Calculated properties

a single Sb adatom at an A step (with a square microfacet) of Ag(111) by transition-state theory on RPBE with r2SCAN+rVV10's prefactor (remark: the same calculation in r2SCAN+rVV10 missed its lab check on barriers) => per-path rate constant for interlayer hopping down the step at 25 °C 98 s⁻¹, per-path rate constant for interlayer hopping down the step at 100 °C 11000 s⁻¹, per-path rate constant for interlayer hopping down the step at 250 °C 2.3e+06 s⁻¹, per-path rate constant for interlayer hopping down the step at 400 °C 4.5e+07 s⁻¹
one adsorbed nickel atom at a step with a triangular microfacet (B type) on the (111) surface of copper by transition-state theory on r2SCAN+rVV10 (remark: this method missed its lab check on barriers) => per-path rate constant for interlayer hopping down the step at 25 °C 470 s⁻¹, per-path rate constant for interlayer hopping down the step at 100 °C 42000 s⁻¹, per-path rate constant for interlayer hopping down the step at 250 °C 7e+06 s⁻¹, per-path rate constant for interlayer hopping down the step at 400 °C 1.2e+08 s⁻¹